DFT-r2SCAN gives Mn3Ru3In2C2 (P4mm) (remark: doubtful: it includes the strain energy of another functional's geometry) an energy difference ΔE with respect to the P-4m2 ordered configuration of -35.31 meV per atom.
PBE+D3 gives Ga<sub>2</sub>PN (Ima2) (Ima2 ordered phase) (remark: doubtful: it includes the strain energy of another functional's geometry) an energy difference ΔE with respect to the P-4m2 ordered configuration of 17.73 meV per atom.
Stillinger-Weber (force field) predicts that HgCdTe<sub>2</sub> (mercury cadmium telluride) (R3m) has an energy difference ΔE with respect to the P-4m2 ordered configuration of 0.011 meV per atom.
DFT-PBEsol predicts that CuPt-ordered InGaSb<sub>2</sub> (remark: doubtful: it includes the strain energy of another functional's geometry) has an energy difference ΔE with respect to the P-4m2 ordered configuration of 5.537 meV per atom.
PBE+D3(BJ) predicts that LiAlI<sub>4</sub> (lithium aluminum iodide) (Pban) has an energy difference ΔE with respect to the P-4m2 ordered configuration of -254.0 meV per atom.
DFT-PBE gives CdZnS<sub>2</sub> (cadmium zinc sulfide) (F-43m) an energy difference ΔE with respect to the P-4m2 ordered configuration of 15.15 meV per atom.
revPBE gives Al<sub>2</sub>PAs (Ima2) (remark: doubtful: it includes the strain energy of another functional's geometry) an energy difference ΔE with respect to the P-4m2 ordered configuration of 0.787 meV per atom.
DFT-PBE gives Zn<sub>2</sub>SSe (R3m) an energy difference ΔE with respect to the P-4m2 ordered configuration of 2.481 meV per atom.
revPBE predicts that CuZnO2 (Ima2) (remark: doubtful) has an energy difference ΔE with respect to the P-4m2 ordered configuration of -4.986 meV per atom.
DFT-HSE06 predicts that AlInSb<sub>2</sub> (aluminum indium antimonide) (Ima2) (remark: doubtful: it includes the strain energy of another functional's geometry) has an energy difference ΔE with respect to the P-4m2 ordered configuration of 4.337 meV per atom.
PBE+D3(BJ) gives GaAlN2 (R3m) (remark: doubtful: it includes the strain energy of another functional's geometry) an energy difference ΔE with respect to the P-4m2 ordered configuration of 6.813 meV per atom.
DFT-PBE predicts that PbSiGe2 (P-4m2) (P222 order) (remark: doubtful: it includes the strain energy of another functional's geometry) has an energy difference ΔE with respect to the P-4m2 ordered configuration of -0.057 meV per atom.
PET-OMat-S (machine-learned potential) predicts that GaBP<sub>2</sub> (P-4m2) (Pmm2-type order, 67% pairs of dissimilar atoms) has an energy difference ΔE with respect to the P-4m2 ordered configuration of 17.52 meV per atom.
PBE+D3 gives InAlP<sub>2</sub> (indium aluminum phosphide) (F-43m) (remark: doubtful: it includes the strain energy of another functional's geometry) an energy difference ΔE with respect to the P-4m2 ordered configuration of 15.19 meV per atom.
PBE+D3(BJ) predicts that In2SbAs (F-43m) (remark: doubtful: it includes the strain energy of another functional's geometry) has an energy difference ΔE with respect to the P-4m2 ordered configuration of 3.717 meV per atom.
GFN1-xTB (tight binding) predicts that Ga<sub>2</sub>PAs (Ima2) has an energy difference ΔE with respect to the P-4m2 ordered configuration of 1.635 meV per atom.
RPBE gives TiSi3O8 (P-4m2) (Pmm2 order) an energy difference ΔE with respect to the P-4m2 ordered configuration of 0.000 meV per atom.
revPBE gives Hg<sub>4</sub>S<sub>3</sub>Te (I-42m) (Fmm2 ordered phase) (remark: doubtful: it includes the strain energy of another functional's geometry) an energy difference ΔE with respect to the P-4m2 ordered configuration of -0.261 meV per atom.
DFT-PBE gives InGa<sub>3</sub>Sb<sub>4</sub> (indium gallium antimonide) (I-42m) (I-42m ordered phase) (remark: doubtful: it includes the strain energy of another functional's geometry) an energy difference ΔE with respect to the P-4m2 ordered configuration of -1.642 meV per atom.